Computed values

Crystal	Case	Functional	Remark	Result
Mo(CO)6 adsorbed on a free monolayer of MoS2	coverage 0.72 per nm², intact	rev-vdW-DF2//r2SCAN+rVV10	not checked against measurements	adsorption energy (negative if bound) -0.33 eV
CsCl-type LuHg	crystal structure from r2SCAN	HSE06 + Boltzmann transport with a constant mean free path	the same calculation in r2SCAN missed its lab check	effective carrier density derived from the magnitude of the averaged Hall coefficient at 295 K 6.20 ×10²² cm⁻³; Hall mobility at 295 K divided by the mean free path in nm 0.846 cm²/(V s)
CCHC adsorbed on Ru(0001) precovered with 3.9 CN per nm²	1.02 nm² cell	rev-vdW-DF2	the layer rearranges into a higher form than its reference, and a lower one may exist	net atoms-in-molecules (AIM) charge of the adsorbate -0.85 e; work function change upon adsorption, ΔΦ -0.04 eV; maximum harmonic vibrational wavenumber of the adsorbate 3041 cm^-1
Zr–Bi pair (neutral atoms, isolated)	lowest state found, a positive value means Bi is the positive end of the dipole	scalar-relativistic r2SCAN	-	net electric dipole at a pair distance of 0.35 Å -0.54 D; net electric dipole at a pair distance of 0.4 Å -3.30 D; net electric dipole at a pair distance of 0.45 Å -1.94 D; net electric dipole at a pair distance of 0.5 Å -3.78 D; net electric dipole at a pair distance of 0.6 Å -4.24 D; net electric dipole at a pair distance of 0.7 Å -4.67 D